Formula & Symmetry & Case & Functional & Result & expt. \\
\hline
barium beryllium indium selenide (Ba2BeIn2Se6) & Cc & (101) surface plane & r2SCAN+rVV10 & surface energy per unit area 0.4 J m⁻² & - \\
cinnabar-type HgTe & - & - & optB86b-vdW & calculated band gap 0.4 eV & HgTe (phase not stated): band gap = 0.0 eV (zero-gap material) \\
CrMoAs22Te12Se24 & P1 & - & r2SCAN+rVV10 & G-modulus 19 GPa; modulus of elasticity in tension 46 GPa & - \\
NaW3C2N2 & R3m & - & r2SCAN & bulk elastic modulus 247 GPa & - \\